{"formula": "180° polarization domain wall on the (100) plane of orthorhombic HfO₂ (space group No. 29, Pca2_1)", "case": "with the tetragonal pattern kept and the polar layers shifted by half a cell, strained across the polar axis by 0% along a and -1.5% along b", "xc": "HSE06 on r2SCAN+rVV10 geometries", "remark": "not checked against measurements; no true barrier, as the top lies below an end in this method", "areal energy barrier for the whole domain wall to move by one step, oxygen not leaving its cation tetrahedron [mJ/m²]": -3.0}